The band of the symmetric C-H stretch of CH3 bonded to C (mixed with the antisymmetric C-H stretch of CH3 bonded to N; one mode per cell) at the reacting site after the step O-H* + (O)2Hf(NEtMe)2* → (O)3Hf(NEtMe)* + HNEtMe (earlier: Hf(NEtMe)4 binds at O-H and loses NEtMe as HNEtMe, then the grafted group loses NEtMe as HNEtMe to another O-H) on amorphous SiO2 with 4.1 OH per nm² (1.5 nm² cell) was studied in GGA-PBEsol (remark: not checked against measurements; one small patch, and a learned potential made the glass; the product may have lower forms), where its infrared band strength per cell for out-of-plane polarisation equals 0.2 km/mol.